DFT results

AlHf5N8 (Pm), closely spaced impurity pair by vdW-DF-C09 (remark: doubtful) -> cell spin magnetic moment 0.494 μB, maximum local spin moment 0.077 μB